{"compound": "AlSiCN", "space_group": "P3m1", "system": "-2.4% uniaxial strain along [11-20]", "method": "r2SCAN", "ΔE vs. the undeformed cell [meV per atom]": 8.565, "stress along the uniaxial loading direction (positive for tension) [GPa]": -11.02}